Formula & Space group & System & Method & Calculated energy gap [eV] \\
\hline
orthorhombic V15Mn & #65 & - & GGA-PBEsol & 0.00 \\
orthorhombic FePtCo14 & #38 & - & r²SCAN & 0.00 \\
orthorhombic ordered In2Se0.5S0.5 & #38 & (001) plane strained biaxially by +1.5% & mBEEF & 0.00 \\
triclinic C12H12N2Te2 & #2 & uniaxial [001] strain of +2.4% & DD-RSH-CAM & 3.11 \\